Calculated properties

ωB97M-V/SMD//B3LYP-D4 predicts that the aqueous Si(OH)2F-OSiH3 + NH3 reaction (Si–O cleavage, SiO2 cluster model) (3 additional explicit H₂O, etchant at 1 mol L⁻¹, associative reaction path) (remark: this method missed its lab check) has a gas-phase electronic contribution to the activation free energy at 25 °C of 15.1 kJ/mol, a continuum solvation contribution to the Gibbs energy of activation at 25 °C of -1.0 kJ/mol, a ΔZPE term of the free-energy barrier ΔG‡ at 25 °C of 11.0 kJ/mol, a thermal enthalpy term in the activation free energy at 25 °C of -11.0 kJ/mol and a −TΔS‡ at 25 °C of 78.6 kJ/mol. r2SCAN+rVV10 predicts that the reaction Si-O + HCl → Si-Cl + H-O of one molecule with one Si-O bond in bridged organosilica glass (SiCOH) with 25% CH2 and 75% O bridges (simulated as Si32C16O48H32) (for one representative 1.62 Å Si–O bond, attacked Si coordinated by 3 O and 1 C, leaving O by 2 Si, Si–O–Si angle 142°) (remark: the glass is a bond-switching model; the attacked bond doesn't fully break) has a ΔE_ZPE for the reaction (starting from the free gas and the empty glass) of 0.15 eV. r2SCAN+rVV10 predicts that Ca substituting for Hf at the 180° domain wall on (010) in ferroelectric orthorhombic (Pca2_1) Hf0.5Zr0.5O2 (Pbca-type DW (tetragonal-mode reversal, no polar-layer shift), alternating (001) cation planes, charge state -2, defect site (0, 0, 0) of the nonpolar parent, 53 Å² of DW per defect, DW migration with O crossing the cation plane) (remark: not checked against measurements) has an Eb of the pristine domain wall (same wall area) of 0.743 eV. HSE predicts that vanadium on a lattice site in c-Si (charge-state-specific ground-state geometry) (remark: the spin is unsure) has a hydrostatic strain-induced shift in formation energy for charge state q = 0 at ΔV/V = -1.5% of 55 meV, a hydrostatic strain-induced shift in formation energy for charge state q = 0 at ΔV/V = +1.5% of -56 meV, a formation energy shift for q = 0 under -2% in-plane biaxial strain on (001), energetically preferred orientation of -19 meV, a formation energy shift for q = 0 under +2% in-plane biaxial strain on (001), energetically preferred orientation of -151 meV, a strain-induced shift in formation energy for the lowest-energy defect orientation, uniaxial stress along [110], -1% strain, q = 0 of -2 meV and a strain-induced shift in formation energy for the lowest-energy defect orientation, uniaxial stress along [110], +1% strain, q = 0 of -34 meV. r²SCAN predicts that cleavage through a sheet of Mn on Al sites in the (111) plane of Al (Fm-3m) (3.63 Mn per nm² or 1 per 4 primitive cells of the plane, neutral cell, cut between atomic planes 2.30 Å apart) (remark: not checked against measurements) has a change in unrelaxed cleavage energy per Mn atom with respect to the pristine crystal of 0.18 eV, an ideal cleavage strength (rigid separation) of 14.5 GPa and a relative shift of the maximum traction from the pure-crystal value of 6.5 %. ωB97M-V/C-PCM//B3LYP-D4 gives the aqueous cleavage of the Si-N bond of Si(NH2)3-NH2 (a cluster model of silicon nitride) by HF with acetic acid (3 further explicit waters, etchant at 1 mol/L, its parts already together, associative path) (remark: this method missed its lab check; in ωB97M-V/SMD it lies below a neighboring minimum, so is no barrier from that side) a G(TS2) − G(separated reactants) for H transfer at 25 °C of -34.0 kJ/mol, a free energy of the Si–O bond-forming transition state TS3 relative to the isolated reactants at 25 °C of -27.7 kJ/mol and a free energy of the H-transfer transition state TS4 relative to the isolated reactants at 25 °C of -44.8 kJ/mol. DD-PBE0 on HSE06 geometries predicts that a pair made of the N vacancy and a Fe atom occupying a Ga lattice site in wurtzite GaN (P6_3mc) (charge +1, spin 5/2, about Cs symmetry, nucleus: Ga with 4 N at 1.94 to 1.97 Å, 3.18 Å from the atom with the most spin, mean of 2 alike) has a ⁶⁹Ga quadrupolar coupling constant CQ of 7.61 MHz and a Voronoi spin population of the atom of 0.010 electrons. PBE0-D3(BJ)//ωB97X-D3(BJ) gives the ionizing collision of an electron with a free SiCl(OH)2 molecule producing Si(OH)2 + Cl⁺ + 2e (remark: not checked against measurements) a reaction threshold energy from thermochemistry at 0 K of 15.86 eV. transition-state theory on rev-vdW-DF2//r2SCAN+rVV10 predicts that the reaction O-H* + MoO2Cl2 → O-MoO2Cl* + HCl at a full inhibitor layer of butyltrihydroxysilane (bound by Si(nBu)(OH)3 + H* → SiC4H11O2* + H2O; 2.8 per nm²) on a-SiO2 slab with 4.1 surface OH per nm² (supercell area 1.45 nm², p_gas = 10 Pa) (remark: not checked against measurements; an unconfirmed saddle; one patch of a glass that a learned potential made; the slab has a lower form; with estimated vibrations) has a log k (base 10, k in s⁻¹) for the surface reaction from the adsorbed state at 400 °C of 3.1. rev-vdW-DF2 gives Cu_Al in Al3Sc(111) (top surface layer, Al/Sc-terminated) (remark: this method missed its lab check on pure metals) a reaction energy ΔE for host + Cu(s) → Cu-substituted host + Al(s) of 0.61 eV and a solute segregation energy (zero at the corresponding site 4.9 Å deep, negative where this site is more stable) of 0.31 eV. ωB97M(2)//PBE0-D3(BJ) predicts that the gas-phase reaction SiH3(iPr-amd) → SiH3 + iPr-amd (iPr-amd: N,N'-diisopropylacetamidinato) (remark: not checked against measurements) has a BDE_298 of 386.5 kJ/mol. ωB97M-V//r2SCAN+rVV10 gives the reaction Zr* + 4 F* + Hhfac(g) → Zr vacancy + ZrF3(hfac)(g) + HF(g) at a top Zr atom (originally bonded to 6 F) on β-phase ZrF4(-111) (lateral cell area of 1.80 nm²) (remark: r2SCAN+rVV10 missed its lab check on which materials etch) a net reaction energy per atom removed of 2.62 eV.